Formula  System  Functional  Softest optical mode frequency at q = 0 (negative if unstable) [cm⁻¹]
ScSbSe3  sheet, +0.8% biaxial strain in its plane  PET-OMAD-S (machine-learned potential)  54.12